We ran HSE06 hybrid DFT on a Tc atom occupying a Hf lattice site in monoclinic hafnia (charge 0, spin 3/2, about C1 symmetry, nucleus: Tc with 6 O at 1.93 to 2.16 Å, part of the defect and with the most spin) (remark: transition-metal guests' couplings missed their lab check; the orbital term is left out, and may be large) and found that its ⁹⁹Tc principal hyperfine coupling constant of smallest magnitude is -328 MHz, its intermediate-magnitude principal value of the ⁹⁹Tc hyperfine tensor is -346 MHz, its largest-magnitude principal component of the technetium-99 hyperfine interaction is -358 MHz and its core-polarisation contribution to the ⁹⁹Tc Fermi contact term is -80.4 MHz.